formula & space group & case & functional & result \\
\hline
NbAlCa2O6 & P21/c & (010) facet, 5.4-Å-thick slab & HISS & ionization potential (IP) 6.6 eV \\
FeRh2Co & I-4m2 & neutral Co vacancy, 32-atom cell & DFT-PBEsol & density of states N(E) averaged over approximately E_F ± 0.4 eV 1.407 states/eV per atom; DOS spin polarization near E_F 1.03 %; largest local magnetic moment (spin contribution) 2.569 μ_B \\